formula  space group  case  functional  remark  result  measured
HfTi3O8  Cmmm  -  GFN1-xTB (tight binding)  doubtful  electron effective mass m* 1.40 m₀  -
hexagonal YTaP2Cl2  P-6m2  -  LDA  -  ΔHf -0.50 eV/atom  -
Sn4SSeTe2  P2/m  -  HSEsol  doubtful: the step to a band edge, which was taken from another method's bands, may not hold here  calculated E_gap 0.00 eV  -
ice VIII (H2O)  I41/amd  +3.6% [110]/[001] shear strain  PBE+D3(BJ)  -  average nearest-neighbor distance ⟨dNN⟩ 0.990 Å; shortest H–neighbor distance in the first coordination shell 0.989 Å; longest H–X distance (X = first-shell neighbor) 0.993 Å  -
BaSr2Ni6O12  P-6  -  PBE+U  -  volume 11.4 Å3/atom  -
Re2S3Se  P-3m1  -  PBE+D3(BJ)  -  calculated E_gap 0.00 eV  -
tetragonal EuGa2Al2  I4/mmm  -  SevenNet-0 (machine-learned potential)  -  ΔHf -0.42 eV/atom  -
orthorhombic KInClBr  Amm2  -  optB88-vdW  -  electron effective mass m* 0.37 m₀  -
MoSe2  -  isolated sheet, uniaxial Δa/a0 = +0.5%, with a the shortest lattice vector  Stillinger-Weber (force field)  -  strain energy per atom 0.257 meV per atom; uniaxial stress as force per unit width (positive for tension) 0.517 N/m  -
tetragonal Cu2FeGeTe4  I-42m  4 GPa  rVV10  -  density of states within about 0.2 eV of the Fermi energy 0.474 states/eV per atom; degree of spin polarisation around EF -23.26 %; maximum site-projected spin moment 2.532 Bohr magnetons  -
monoclinic SnSiGe2  Cm  (001)-plane biaxial strain: +1%  PBE  -  volume 26.0 Å3/atom  -
hcp Fe  P63/mmc  uniaxially strained by +3% along [11-20], zero transverse strain  PW91  doubtful  density of states within about 0.2 eV of the Fermi energy 1.333 states/eV per atom; average Fermi velocity 3.422 10⁵ m/s; strain energy per atom 14.08 meV per atom; uniaxial normal stress (compression negative) 14.02 GPa  -
hexagonal HfRhGe  P-62m  -  PBEsol  -  calculated E_gap 0.00 eV  -
hexagonal ErP2  P6/mmm  -  PBEsol  -  calculated E_gap 0.00 eV  -
tetragonal CoCu2  I4/mmm  -  PBE  -  magnetic moment per atom 0.54 μB/atom  -
D03 Fe3Si  -  -  PBE  -  crystallographic density Dx 7.389 g/cc; average nearest-neighbor distance ⟨dNN⟩ 2.426 Å; unit cell dimension a 5.602 Å; mean distance d_avg of the 8 nearest atoms from the Si site 2.426 Å  density 7.24 g/cm³ (X-ray), a = 5.64 Å
rhombohedral Cd5Se2Te3  R3m  -  PBEsol  -  ΔHf -0.43 eV/atom  -
monoclinic SnCdGe2N4  Cm  -  PET-MAD-S 1.6 (machine-learned potential)  without LO-TO splitting  highest-frequency Γ mode without LO–TO splitting 842 cm-1  -
rhombohedral LaPt2Si  R-3m  uniaxial strain ∥ [11-20]: +1%  PBE  -  volume 20.8 Å3/atom  -
monoclinic B6N5P  Cm  (010)-plane biaxial strain: -2%  PBEsol  -  orientationally averaged effective hole mass (harmonic average) 0.345 m₀; strain energy per atom 15.18 meV per atom; mean in-plane stress σ∥ (positive = tensile) -18.23 GPa  -
cubic LaAlO3  -  uniaxial strain ∥ [110]: -1%  PBEsol  -  calculated E_gap 3.33 eV  unstrained LaAlO3 (perovskite): band gap 5.6 eV (d-state bandgap)
HfZr2Nb2O10  R-3m  +1% biaxial strain in the (0001) plane  PBE  -  out-of-plane strain ε⊥ for the (0001) orientation -1.389 %  -
In3GaTe2Se2  -  isolated sheet, +2% in-plane uniaxial strain perpendicular to the shortest lattice vector, other dimensions fixed  PBEsol  -  average nearest-neighbor distance ⟨dNN⟩ 2.642 Å; height difference Δz between the highest and lowest atoms 5.571 Å; shortest Te–neighbor distance in the first coordination shell 2.686 Å; longest Te–X distance (X = first-shell neighbor) 2.833 Å  -
PbGe3Te4  Cmmm  -  MACE-MPA-0 (machine-learned potential)  -  ΔHf -0.15 eV/atom  -